Calculated properties

At the DFT (PBE) level, Na3BS3 in P-62c shows a density of 1.87 g/cm³, an energy above competing phases of 29 meV/atom and a cohesive energy of 3.60 eV/atom.
At the r2SCAN+D4 level, Br₂H₆NP in C2/m shows a calculated least direct gap of 3.61 eV.
At the r2SCAN+rVV10, from the elastic constants level, LiOH·2H2O in P1 shows a longitudinal sound speed of a polycrystal of 6.13 km/s, a shear sound speed of a polycrystal of 3.25 km/s and a Debye temperature from the elastic constants of 556 K.
At the r2SCAN meta-GGA level, Rb3CuO3 in P63/m (remark: the magnetic order is undecided) shows a net moment of 0.29 μB per atom.
According to r2SCAN meta-GGA, Al₂GaNb in I4/mmm has a density of 5.70 g/cm³, an energy above competing phases of -12 meV/atom, a cohesive energy of 4.58 eV/atom and a states at Fermi level of 0.09 per eV per atom.
According to r2SCAN meta-GGA, AgIn₂LiTe₄ in Pc has a net moment of 0.00 μB per atom.
According to DFT (PBE), CdSnAs₂ (cadmium tin diarsenide) in Pna2₁ has a net moment of 0.00 μB per atom.
According to r2SCAN meta-GGA, Rb3Sb2Br9 in P-3m1 has a density of 3.89 g/cm³, an energy above competing phases of 14 meV/atom and a cohesive energy of 2.67 eV/atom.
At the HSE06 hybrid DFT level, Ca2BeN2 in I4/mmm shows a calculated band gap of 2.02 eV.
According to r2SCAN+rVV10, CrMg₂O₆V₂ in C2 has a density of 4.59 g/cm³ and a cohesive energy of 5.79 eV/atom.
According to r2SCAN meta-GGA, NaFe2S3 in P21/m has a density of 2.84 g/cm³, an energy above competing phases of -3 meV/atom and a cohesive energy of 4.01 eV/atom.
According to r2SCAN+U, BeCr₂O₆Ti in R3 has a calculated least direct gap of 2.86 eV.
At the r2SCAN meta-GGA level, La₂O₁₂U₃ in P3̄m1 shows a shear modulus of 48.5 GPa and a Young's modulus of 133 GPa.
According to r2SCAN meta-GGA, GeIrLaRhSn in P4/nmm has an energy of formation of -0.85 eV per atom.
According to r2SCAN meta-GGA, SrCo2O6 in P-31m has a net moment of 0.44 μB per atom.
At the r2SCAN meta-GGA level, Na₄Rh₈Sn₃ in Pm3̄m (no spin) shows a density of 8.14 g/cm³, a cohesive energy of 3.84 eV/atom and a states at Fermi level of 0.498 per eV per atom.
At the DFT (PBE) level, orthorhombic dicadmium stannate shows a density of 7.32 g/cm³, an energy above competing phases of -10 meV/atom and a cohesive energy of 3.75 eV/atom.
According to HSE06 hybrid DFT, CaCd2In2P4 in P-3m1 has a calculated least direct gap of 0.23 eV.
At the DFT (PBE) level, Cl₃CsILi₃ in P6̄2c shows an energy of formation of -1.75 eV per atom.
According to r2SCAN meta-GGA, MgCoGa2 in Cmcm has a density of 6.09 g/cm³, an energy above competing phases of 74 meV/atom, a cohesive energy of 3.17 eV/atom and a states at Fermi level of 0.52 per eV per atom.
According to HSE06 hybrid DFT, HgSe₄SiTl₂ in I4̄2m has a calculated band gap of 1.32 eV.
At the r2SCAN meta-GGA level, FeMgMnO₆Os in R3 shows a largest atomic moment of 3.78 μB, a magnetisation of 0.33 T and a lead of parallel spins over the best other order of -81 meV per magnetic atom.
At the DFT (PBE) level, LaAu3Br6 in R-3 shows a calculated band gap of 2.82 eV.
At the r2SCAN meta-GGA level, AuF₂K in I4₁/amd shows an energy of formation of -1.74 eV per atom.
According to r2SCAN meta-GGA, Au₂BiK in Pmmn has a net moment of 0.00 μB per atom.
At the HSE06 hybrid DFT level, KY(SO₄)₂ (potassium yttrium double sulfate) in R32 shows a net moment of 0.00 μB per atom.
According to HSE06 hybrid DFT, La₂O₈SbTa in P2 has a volume of 13.9 Å³ per atom.
At the DFT (PBE) level, Ti3O in P-31c shows an energy of formation of -1.40 eV per atom.
According to DFT (PBE), YNi12Si6 in R-3m has a density of 6.60 g/cm³, an energy above competing phases of 114 meV/atom, a cohesive energy of 5.16 eV/atom and a states at Fermi level of 0.59 per eV per atom.
At the DFT (PBE) level, Ca₂O₁₂Zr₅ in P1̄ shows a volume of 12.9 Å³ per atom.
Measurements on AlAu2 (γ) find a formation enthalpy of -104.7 kJ/mol, or -0.3617 eV/atom. According to r2SCAN meta-GGA, AlAu₂ in Pnma has an energy of formation of -0.25 eV per atom.
According to r2SCAN meta-GGA, AlHgSc₂ in Fm3̄m has an energy of formation of -0.44 eV per atom.